Calculated properties

Crystal & Method & Energy relative to the P6322 structure [meV/atom] \\
\hline
α-cristobalite SiO$_2$ & BKS (force field) & -26.44 \\